Simulation summary

rhombohedral ScAl₂GeNO [R3̄m] / PBEsol / formation enthalpy -1.40 eV atom⁻¹
AuGa [P21/m] / MACE-MPA-0 (machine-learned potential) / formation enthalpy -0.20 eV atom⁻¹